{"formula": "the reaction CH3CH(CH3)OH* → CH3CH(CH3)O* + H* on Ru(0001) precovered with 1.9 (MeCp) per nm²", "case": "1.59 nm² cell", "xc": "harmonic transition-state theory on rev-vdW-DF2", "remark": "this method missed its lab check on clean surfaces' barriers; any barrier to entering the layer is left out; may be too fast, as any rise to the separated fragments isn't counted", "log₁₀ of the reaction probability per gas-surface collision at 300 °C, without blocking by the layer": -0.9}
{"formula": "H₂O* dissociation to OH* and H* on the Ir(211) surface at a Cp precoverage of 1.6 nm⁻²", "case": "slab cell with a surface area of 1.82 nm²", "xc": "harmonic transition-state theory on RPBE//rev-vdW-DF2", "remark": "any barrier to entering the layer is left out", "log₁₀ of the reaction probability per gas-surface collision at 300 °C, without blocking by the layer": -5.2}
{"formula": "the reaction (CH3)2NNH2* → CH3N(CH2)NH2* + H* on Rh(111) precovered with 1.9 (Cp) per nm²", "case": "1.57 nm² cell", "xc": "harmonic transition-state theory on rev-vdW-DF2", "remark": "this method missed its lab check on clean surfaces' barriers; any barrier to entering the layer is left out; may be too fast, as any rise to the separated fragments isn't counted", "log₁₀ of the reaction probability per gas-surface collision at 300 °C, without blocking by the layer": -0.1}
{"formula": "Mo(C₆H₆)₂* dissociation into Mo(C₆H₆)* and C₆H₆* on H-precovered Mo(321) (10.8 H/nm²)", "case": "slab cell with a surface area of 1.67 nm²", "xc": "harmonic transition-state theory on optB88-vdW//rev-vdW-DF2", "remark": "the same calculation in rev-vdW-DF2 missed its lab check on clean surfaces' barriers; no saddle, and the path may rise further; may be too fast, as any rise to the separated fragments isn't counted", "log₁₀ of the reaction probability per gas-surface collision at 300 °C, without blocking by the layer": 0.0}